Calculations on Ba31O30(OH)Cl (I4mm) with r2SCAN yield a ΔHf of -2.71 eV/atom.
With r2SCAN, we obtain for Fe3Ga4 (C2/m) a ΔHf of -0.11 eV/atom.
Calculations on La4Ni3Ir (Pm) with r2SCAN yield a ΔHf of -0.40 eV/atom.
With r2SCAN, we obtain for Hf2GeO6 (I41/a) a ΔHf of -3.13 eV/atom.
With r2SCAN+rVV10, we obtain for CuNiZrTe2 (P3m1) a ΔHf of -0.48 eV/atom.
With r2SCAN, we obtain for ZnGeO3 (C2/m) a ΔHf of -1.75 eV/atom.
Calculations on Na2InGaSe4 (P2/m) with r2SCAN yield a ΔHf of -0.98 eV/atom.
With r2SCAN, we obtain for InAs (P42/mnm) a ΔHf of -0.32 eV/atom. When InAs (F-43m) is measured, the formation enthalpy is -58.6 kJ/mol (298 K).
Calculations on Ac2MgHfTe6 (P21/c) with r2SCAN+rVV10 yield a ΔHf of -1.44 eV/atom.
Calculations on NaScSiO4 (Pnma) with r2SCAN yield a ΔHf of -3.18 eV/atom.
Calculations on tau-Ni21B6Sb2 with r2SCAN yield a ΔHf of -0.24 eV/atom.
Calculations on Nb6Ni8Sn9 (F-43m) with r2SCAN yield a ΔHf of -0.26 eV/atom.
Calculations on Zr3Re10N20 (Pnnm) with r2SCAN yield a ΔHf of -0.51 eV/atom.
With r2SCAN, we obtain for PbZn8Ge3O16 (P2) a ΔHf of -1.63 eV/atom.
With r2SCAN, we obtain for MnAl2Si (P4/nmm) a ΔHf of -0.14 eV/atom.
Calculations on KTiOF3 (R3) with HSE06 yield a ΔHf of -3.15 eV/atom.